Calculated properties

| Compound | System | Method | Remark | Stable charge state across the Si<sub>0.75</sub>Ge<sub>0.25</sub> band gap [e] |
|---|---|---|---|---|
| Si dangling bond (backed by two O and one Si) with added H near the interface of SiO2 on Si0.75Ge0.25(110) strained to Si | z = 1.4 Å into amorphous SiO<sub>2</sub>, with z = 0 at interface 1 | DFT-r2SCAN | one site in one model; shallow levels aren't counted; a lower structure may be missing | 0.00 |
| Si dangling bond (backed by two Ge and one O) with Al in place of the Si near the interface of HfO2/SiO2 on Si0.75Ge0.25(001) strained to Si | 0.4 Å into Si<sub>0.75</sub>Ge<sub>0.25</sub> from interface 4, the lower-side (001) Si<sub>0.75</sub>Ge<sub>0.25</sub>–SiO<sub>2</sub> interface | DFT-HSE06 | one site in one model; shallow levels aren't counted | 0.00 |